According to r2SCAN+D3(BJ), orthorhombic germyl chloride (GeH$_{3}$Cl) (Cmc2$_{1}$, #36) (at 4 GPa) has an atomic volume of 12.7 Å^3/atom. According to GGA-PBEsol, orthorhombic In$_{3}$Al$_{2}$P$_{4}$As (Imm2, #44) (remark: without LO-TO splitting) has a top zone-centre optical mode of 416 cm-1. At the HSE level, AgCdHgBSe4 (I-4) shows a calculated VBM–CBM gap of 0.97 eV. At the GGA-PBEsol level, LiLu2NbO6 (P21/c) (+1.6% biaxial strain in the (010) plane, other dimensions held) shows an energy relative to the unstrained structure of 3.853 meV/atom and an average in-plane stress (tensile positive) of 3.258 GPa. According to GGA-PBEsol, monoclinic Y$_{6}$ScInN$_{8}$ (P2/m, #10) (+1.6% uniaxial strain along [100]) has a calculated VBM–CBM gap of 0.39 eV. According to r2SCAN+rVV10, orthorhombic Nb$_{2}$Ag (Fmmm, #69) (on the lattice of Mo2Ag) has a calculated VBM–CBM gap of 0.00 eV. At the rMS-RPBEl level, orthorhombic Pb$_{2}$SnS$_{3}$ (Pmmn, #59) (+0.5% biaxial strain in the (001) plane) shows an atomic volume of 27.4 Å^3/atom. At the GGA-PBEsol level, rhombohedral InGa$_{6}$P$_{3}$As$_{4}$ (R3m, #160) (+1% biaxial strain in the (0001) plane) shows a harmonic mean of the directional hole effective masses of 0.119 m_0, an energy relative to the unstrained structure of 2.055 meV/atom and an average in-plane stress (tensile positive) of 1.570 GPa. According to MACE-MPA-0 (machine-learned potential), lanthanum chromite (LaCrO3) (Imma) has a minimum optical phonon frequency ω$_{min}$ at the Γ point (imaginary modes negative) of 79.80 cm-1. According to r2SCAN+D3(BJ), tetragonal BaIn$_{2}$O$_{4}$ (I4/mmm, #139) (on the lattice of SrIn2O4) has an average electron effective mass of 0.31 m_0. At the GGA-PBEsol level, trigonal GaAl$_{3}$P$_{3}$As (P3m1, #156) shows an elastic-constant Debye temperature T$_{D}$ of 449.2 K. At the SevenNet-0 (machine-learned potential) level, β-aluminium titanate (Cmcm, #63) (-1.2% biaxial strain in the (001) plane) shows an energy relative to the unstrained structure of 3.412 meV/atom and an average in-plane stress (tensile positive) of -4.405 GPa. At the rev-vdW-DF2 level, Mn2SSe2 (R-3m) shows an atomic volume of 18.4 Å^3/atom. According to HSEsol, a nanosheet of Ge$_{2}$S$_{3}$Se has a calculated VBM–CBM gap of 0.80 eV. At the SevenNet-0 (machine-learned potential) level, CoRuAl6 (R3m) shows a c$_{44}$ of 22.35 GPa, a VRH Poisson's ratio of 0.361, a polycrystalline longitudinal sound velocity of 5.197 km/s, a transverse acoustic velocity v$_{T}$ in polycrystalline form of 2.421 km/s and an elastic-constant Debye temperature T$_{D}$ of 328.5 K. According to r²SCAN, trigonal CdZn$_{5}$Se$_{4}$Te$_{2}$ (P31m, #157) (+1.6% biaxial strain in the (0001) plane) has an atomic volume of 26.2 Å^3/atom. At the GGA-PBEsol level, triclinic Cd$_{2}$Ga$_{2}$Sn$_{3}$ (P-1, #2) shows an atomic volume of 23.7 Å^3/atom. At the PET-OMAD-S (machine-learned potential) level, hexagonal BaCu$_{2}$Si (P6$_{3}$/mmc, #194) shows a compression modulus of 55 GPa. At the WC level, cubic Cd$_{3}$In (Pm-3m, #221) (+0.8% biaxial strain in the (001) plane) shows a mean density of states in a window of roughly ±0.2 eV centred on E$_{F}$ of 0.358 states/eV per atom, a mean carrier speed at the Fermi energy of 13.83 10⁵ m/s and an average in-plane stress (tensile positive) of 0.760 GPa. At the LDA level, tetragonal BaPdGa$_{6}$ (P4/mmm, #123) (remark: doubtful) shows a mean density of states in a window of roughly ±0.2 eV centred on E$_{F}$ of 0.354 states/eV per atom. At the HSE06+D3(BJ) level, hexagonal Mo$_{3}$VS$_{8}$ (P-6m2, #187) (at 3 GPa) shows a maximum local spin moment of 1.073 μB. According to GGA-PBEsol, triclinic Ge$_{3}$SbO$_{4}$F$_{3}$ (P1, #1) has an average electron effective mass of 2.75 m_0. At the evGW0@r2SCAN level, monoclinic C$_{4}$HN$_{5}$ (P2$_{1}$/c, #14) (+1.5% uniaxial strain along [100]) shows a calculated minimum vertical band gap of 7.253 eV. According to PET-OMat-S (machine-learned potential), tetragonal KAuH$_{3}$ (I4/mmm, #139) has a heat of formation of -0.21 eV per atom. At the r²SCAN level, Rb2Al2BiAsH2 (Pm) (-0.8% uniaxial strain along [010]) shows a calculated VBM–CBM gap of 1.70 eV. At the rev-vdW-DF2 level, trigonal Mo$_{2}$PtS$_{6}$ (P-3m1, #164) shows an atomic volume of 18.1 Å^3/atom. According to MS0, cubic ZrCd$_{3}$ (Pm-3m, #221) has a mean density of states in a window of roughly ±0.2 eV centred on E$_{F}$ of 0.777 states/eV per atom and a mean carrier speed at the Fermi energy of 4.102 10⁵ m/s. According to PET-OMat-S (machine-learned potential), tetragonal Ni$_{9}$ZnGa$_{2}$ (P4/mmm, #123) has a compression modulus of 177 GPa. According to r²SCAN, NbPdSi (Imma) has a heat of formation of -0.52 eV per atom. At the PET-OMat-S (machine-learned potential) level, tetragonal NaZn$_{2}$AlSe$_{4}$ (I-42m, #121) shows a c$_{44}$ of 22.80 GPa, a VRH Poisson's ratio of 0.345, a polycrystalline longitudinal sound velocity of 4.052 km/s, a transverse acoustic velocity v$_{T}$ in polycrystalline form of 1.970 km/s and an elastic-constant Debye temperature T$_{D}$ of 224.1 K. According to SCAN, ZnAl2B6 (P6/mmm) has an atomic volume of 8.6 Å^3/atom. At the PET-OMat-S (machine-learned potential) level, orthorhombic Nb$_{4}$Mo$_{3}$Ru (Pmmm, #47) (remark: without LO-TO splitting) shows a top zone-centre optical mode of 249 cm-1.